First-principles data

formula, system, functional, remark, Ge-O distance at the transition state (a bond that the reaction forms) [Å], Ge-H distance at the transition state (a bond that the reaction forms) [Å], scissile O–H bond length in the transition structure [Å], TS bond distance of the Ge–Ge bond cleaved in the reaction [Å], lower limit on the imaginary-mode frequency ν_i at the saddle point [cm⁻¹]
Ge(110) surface with each topmost Ge atom bonded to one H atom, "etch step (*Ge)(*GeH)2Ge(CH3) + H2O(g) → (*Ge)(*GeH)Ge(CH3)(OH) + *GeH2 (H2O breaking the Ge-Ge chain bond), supercell cross-section 1.36 nm²", r2SCAN+rVV10, the saddle covers only part of the step, 1.93, 1.76, 1.19, 3.73, 463